| Crystal | Symmetry | Method | Remark | Energy of mixing from PdPtSn and NiPtSn in the P21/m structure [meV/atom] |
|---|---|---|---|---|
| monoclinic NiPd₃Pt₄Sn₄ | #8 | r2SCAN | doubtful: a label or description may not fit the structure that was computed | 19.28 |